DFT results

harmonic transition-state theory on r2SCAN+rVV10//rev-vdW-DF2 run on reaction Al(C2H5)(acac)* → Al(acac)* + C2H5* on Al/Co-terminated CoAl(110), acac: acetylacetonate (remark: the same calculation in rev-vdW-DF2 missed its lab check on barriers; the program warned about an electronic state; the slab's lower magnetic state isn't used) finished: log10 of the forward rate constant in s⁻¹ (200 °C) = 7.1, log10 of the forward rate constant in s⁻¹ (300 °C) = 8.4, log10 of the forward rate constant in s⁻¹ (400 °C) = 9.4
r²SCAN run on chlorinated monoclinic HfO2(-111), with 2.3 terminal Cl and 6.9 bridging Cl per nm², recoil ejection of Cl from the surface, kick 25° from the outward normal at a random open azimuth to the Cl atom, which has 1 Cl-Hf bond to the surface and is outermost, 1.31 nm² cell at 0 K finished: length of its Cl-Hf bond to the surface (before the kick) = 2.42 Å, Bader charge of the kicked Cl (before the kick) = -0.66 e, mean Bader charge of the Hf bonded to it (before the kick) = 2.57 e
ωB97M-V/SMD//B3LYP-D4 with no outer waters and a literature proton hydration energy run on loss of H⁺ from [V(OH)2(H2O)4]⁺ to give [V(OH)3(H2O)3] in water (remark: this method missed its lab check; the method's mean absolute error on like measurements is 4.1 log units) finished: pKa at 25 °C = 6.7, standard Gibbs energy of reaction at 25 °C = 38.4 kJ/mol
scalar-relativistic ωB97M-V run on manganese–yttrium neutral-atom pair in isolation, zero of energy at infinitely separated atoms, lowest electronic state obtained (remark: not checked against measurements) finished: interaction energy (0.6 Å apart) = 906.3 eV, interaction energy (0.7 Å apart) = 528.9 eV, interaction energy (0.8 Å apart) = 301.3 eV, interaction energy (0.9 Å apart) = 174.4 eV, interaction energy (1 Å apart) = 103.8 eV, interaction energy (1.1 Å apart) = 63.06 eV
r2SCAN+rVV10 run on 6-atom Rh cluster on TiN(111), with a full layer of O in the places of the next N, and H on one O in three, lowest total energy among the structures sampled, no cluster-surface reaction (remark: this method missed its lab check; a larger cell may hold a lower, longer shape; rests on an intact structure that is metastable against reacting with the surface; the program warned about an electronic state; an idealized termination) finished: binding energy per atom against isolated adatoms (positive if bound) = 1.64 eV, energy to detach one atom as an isolated adatom = 2.76 eV, energy per atom relative to the bulk metal = 2.39 eV, binding energy per atom against free atoms (positive if bound) = 3.39 eV, energy to split into adsorbed clusters of 4 and 2 atoms = 3.97 eV, energy to split into adsorbed clusters of 3 and 3 atoms = 4.35 eV
ωB97X-D3(BJ) run on gaseous WO2(NEtMe)2⁻, doublet, anion of: bis(ethylmethylamido)dioxotungsten finished: Hirshfeld charge on the W atom = 0.60 e, Hirshfeld charge on each O atom = -0.49 e, Hirshfeld charge on each ethylmethylamido ligand = -0.31 e, Hirshfeld spin population on the W atom = 0.75, Hirshfeld spin population on each O atom = 0.03, Hirshfeld spin population on each ethylmethylamido ligand = 0.1
HISS run on intact N2 molecule in the interstitial space of amorphous In–Ga–Zn oxide (In/Ga/Zn = 2/1/1), site-averaged next to voids, Fermi level at Ec, reference state: gaseous N2 (remark: a learned potential made the glass; not checked against measurements; without dispersion) finished: formation energy (charge 0) = 1.11 eV
harmonic transition-state theory on optB88-vdW//rev-vdW-DF2 run on decomposition of surface-bound CHNC to surface-bound CNC and hydrogen adatom on Co(0001) (remark: the same calculation in rev-vdW-DF2 missed its lab check on barriers) finished: log10 of the forward rate constant in s⁻¹ (200 °C) = 6.8, log10 of the forward rate constant in s⁻¹ (300 °C) = 7.9, log10 of the forward rate constant in s⁻¹ (400 °C) = 8.7, log10 of the backward rate constant in s⁻¹ (300 °C, per site at unit coverages) = 8.2
HISS run on HfZrO4 (space group Pc), Y on Hf's site, net spin 2 μB at charge +1 and 1 μB at charge 0, in a metastable form at charge 0 (remark: the same atoms are lower as another defect; the carrier changes its orbital on the way; the host also self-traps holes; such barriers missed their lab check, and real ones can be far lower) finished: Marcus capture barrier (hole capture at charge 0) = 0.03 eV
HSE run on zinc blende InP, P interstitial (P_{i}), charge 0, spin 1/2, about Cs symmetry, nucleus: P with 4 In at 2.53 to 2.56 Å, 4.93 Å from the atom with the most spin, mean of 2 alike finished: net spin on the atom (in its Voronoi cell) = 0.027 electrons, net s spin on the atom (in its PAW sphere) = 0.003 electrons, net p spin on the atom (in its PAW sphere) = 0.014 electrons
r2SCAN+rVV10 run on bare α-Al2O3(0001), surface O atom (bonded to 5 Al; 2.1 Å below the adsorbate-free surface's top heavy atom; one of 3 alike) beside the adsorbed product of the step SiMe3Cl → SiMe3* + Cl*, coverage 0.73 per nm² (remark: the product may have lower forms) finished: shortest bond length O-Al = 1.87 Å, longest bond length O-Al = 2.22 Å
HSE06 on r2SCAN geometries run on non-crystalline In–Ga–Zn oxide with [In]:[Ga]:[Zn] = 5:1:6, 90 O atoms, non-defective cell, melt-quench realization 4 (remark: such values missed their lab check; a learned potential made the glass) finished: mean size of the quadrupole coupling C_Q of ¹⁷O (over all) = 3.21 MHz, mean size of the quadrupole coupling C_Q of ¹⁷O (over the 23 bonded to 3 metals) = 4.66 MHz, mean size of the quadrupole coupling C_Q of ¹⁷O (over the 65 bonded to 4 metals) = 2.75 MHz
LC-ωPBE-D3(BJ)/SMD//B3LYP-D4 with no outer waters run on aqueous conversion of [YCl(H2O)7]²⁺ (dodecahedral, singlet) to [YCl(H2O)6]²⁺ (capped octahedral, singlet), water gained or lost referenced to the liquid (remark: not checked against measurements) finished: standard Gibbs energy change at 25 °C = 4.4 kJ/mol
transition-state theory on RPBE with PBEsol's prefactor run on isolated Cu adatom on Rh(111) under 3% biaxial compressive strain (remark: not checked against measurements; only a scale, as the barrier is under 3 kT) finished: rate per path of hopping in the easiest direction (100 °C) = 1.1e+11 s⁻¹, rate per path of hopping in the easiest direction (250 °C) = 2.6e+11 s⁻¹, rate per path of hopping in the easiest direction (400 °C) = 4e+11 s⁻¹
r2SCAN+rVV10 run on Ga_Al at the 180° (21-30) domain wall in wurtzite AlN, IDB* structure, kink-kink separation 2.5 cells, kink-mediated wall motion using the existing kinks, defect charge state q = 0, areal density 1/(123 Å²) on the wall (remark: not checked against measurements) finished: binding energy to the wall (positive if they attract) = 0.002 eV, size of its energy difference between the two domains = 0.000 eV
harmonic transition-state theory on optB88-vdW//rev-vdW-DF2 run on IrCl2* + H* -> IrCl* + HCl* on Ir (111) (remark: the same calculation in rev-vdW-DF2 missed its lab check on barriers; a bond is so stretched that an adsorbate may be little more than its pieces) finished: log10 of the forward rate constant in s⁻¹ (200 °C, per site at unit coverages) = 2.9, log10 of the forward rate constant in s⁻¹ (300 °C, per site at unit coverages) = 4.8, log10 of the forward rate constant in s⁻¹ (400 °C, per site at unit coverages) = 6.1
r2SCAN+rVV10 run on bare W(110) surface, bis(ethylcyclopentadienyl)ruthenium adsorbed on a full inhibitor layer of ethanol (bound by EtOH → C2H5O* + ½ H2; 6.7 per nm²), less one molecule per cell,, 1.48 nm² supercell (remark: the reference layer relaxed to a lower form) finished: shortest distance from the molecule's H to an inhibitor's C = 2.69 Å, height of the precursor's Ru above the undisturbed layer's top heavy atom = 3.1 Å, net Bader charge of the adsorbed molecule = 0.01 e
r2SCAN+rVV10 run on a free-standing (110) film of 4 cation layers cut from rutile (P42/mnm) GeO2, 2×1 cell, with 5 H2O taken up on each face per 36 Å² cell (remark: not checked against measurements) finished: energy relative to the bulk rutile (P42/mnm) phase and free H2O at 0 K = -274.6 meV per cation
rev-vdW-DF2//r2SCAN+rVV10 run on H-covered Si(001)-2×1, strained by −3.0% in its plane, neutral Sb atom on Si's site, 2.22 nm² cell (remark: r2SCAN+rVV10 missed its lab check; a state is metallic, and so sensitive to the k-mesh) finished: segregation energy from the ninth atomic layer to the sixth atomic layer (negative if favourable) = 0.00 eV, segregation energy from the ninth atomic layer to the top atomic layer, with that site's H gone to the gas as ½ H2 (negative if favourable) = -1.28 eV
GGA-PBEsol run on Pca2₁ HfO2 with Lu on 6.25% and Nb on 6.25% of the cation sites, fully relaxed, one Hf28Lu2Nb2O64 SQS, uniform switching through the tetragonal P4_2/nmc structure (remark: not checked against measurements) finished: switching barrier = 68.3 meV per formula unit, energy of the reversed state relative to the start, with the dopants left in place = -2.2 meV per formula unit, spontaneous polarization (half the charge switched along c) = 54.6 μC/cm²
HSE run on quartz (O2Si) (space group P3221), Fe interstitial (Fe_{i}), total spin moment of 3 μB in the -1 charge state and 2 μB in the -2 charge state, with a metastable structure in the -2 charge state (remark: from an extrapolated curve; such values missed their lab check) finished: relaxation energy (charge -2, from the geometry of charge -1) = 2.76 eV
rev-vdW-DF2 run on dissociation of adsorbed CH3NH2 into adsorbed CH3NH and H on the Al/Ni-terminated NiAl(110) surface (remark: this method missed its lab check) finished: activation barrier from the adsorbed reactant = 1.11 eV, energy of the transition state relative to the gas-phase reactant = 0.03 eV
optB88-vdW//PBE0-D3(BJ) run on gas-phase reaction SiCl2(CH3)2 → SiCl(CH2)(CH3) + HCl (remark: not checked against measurements) finished: reaction enthalpy at 298 K = 314.6 kJ/mol
HSE06 on r2SCAN geometries run on amorphous InZnO_x (In/Zn = 1/2), Zn atom (neighbours O at 1.85, 1.98 and 2.03 Å; H at 1.69 Å; nearest metal Zn at 2.83 Å; 1.69 Å from the defect) at an O vacancy holding two H (charge +2; as one H on metal and a hydroxyl; the missing O was bonded to 2 In and 2 Zn; nearest metals Zn at 2.0 Å, In at 2.1 Å, In at 2.6 Å, Zn at 3.0 Å and Zn at 3.0 Å) (remark: such values missed their lab check; a learned potential made the glass) finished: quadrupole coupling C_Q of ⁶⁷Zn = -21.8 MHz, field-gradient asymmetry η = 0.74